Calculated properties

* SiH₂Cl₂/F-covered GaN(0001), 3 F per 4 top Ga, intact molecule, surface coverage 0.95 nm^-2: rev-vdW-DF2//r2SCAN+rVV10 (remark: not checked against measurements; the slab has an unscreened polarization field; at best metastable, as a reacted form is lower in r2SCAN+rVV10; a bond of the surface opens) E_ads (negative for stable adsorption) -1.05 eV
* NF₃ adsorbed on Cl-terminated Si(111), with one Cl on each top Si atom, intact molecule, surface coverage 0.87 nm^-2: rev-vdW-DF2//r2SCAN+rVV10 (remark: not checked against measurements) E_ads (negative for stable adsorption) -0.11 eV
* Sn(NMe2)4 adsorbed on bare β-Si3N4(0001), intact molecule, surface coverage 0.67 nm^-2: rev-vdW-DF2//r2SCAN+rVV10 (remark: not checked against measurements; the surface is metastable, as it has a lower form) E_ads (negative for stable adsorption) -5.28 eV
* Ni(Me-amd)2 adsorbed on Al/Ni-terminated NiAl(110) precovered with 11.0 H per nm², 1.64 nm² cell, Me-amd: N,N'-dimethylacetamidinate: optB88-vdW//rev-vdW-DF2 (remark: the same calculation in rev-vdW-DF2 missed its lab check on clean surfaces) adsorption energy (negative values indicate binding) -3.58 eV, change in adsorption energy relative to the clean surface (positive = weaker binding) -0.08 eV
* Si2H6 adsorbed on Si-terminated NiSi2(111) precovered with 1.7 PF3 per nm², 1.15 nm² cell: optB88-vdW//rev-vdW-DF2 (remark: the same calculation in rev-vdW-DF2 missed its lab check on clean surfaces) adsorption energy (negative values indicate binding) -0.53 eV, change in adsorption energy relative to the clean surface (positive = weaker binding) -0.10 eV
* HNMe2 adsorbed on AlN(0001), with three F for every four top Al atoms, intact molecule, surface coverage 1.00 nm^-2: RPBE-D3//r2SCAN+rVV10 (remark: not checked against measurements; the slab has an unscreened polarization field; a bond of the surface opens) E_ads (negative for stable adsorption) -2.40 eV
* Si₂Cl₆ adsorbed on Si-terminated IrSi(011) (axes b < a < c) precovered with 7.6 Cl per nm², lateral cell area: 1.57 nm²: rev-vdW-DF2 (remark: this method missed its lab check on clean surfaces) adsorption energy (negative values indicate binding) -0.42 eV, change in adsorption energy relative to the clean surface (positive = weaker binding) 0.14 eV